Calculated properties

Crystal & Space group & Case & Theory & Remark & Formation enthalpy [eV] \\
\hline
trigonal Al4As3Sb & P3m1 & neutral antisite aluminum on the arsenic sublattice (Al_As) (site 4 of 6), 64-atom cell, μi = μi(pure element) & r²SCAN & doubtful & 3.71 \\
In5Ga2As7 & P1 & neutral In-on-As antisite (site 4 of 7), 28-atom cell, from the pure elements & GGA-PBEsol & doubtful & 1.99 \\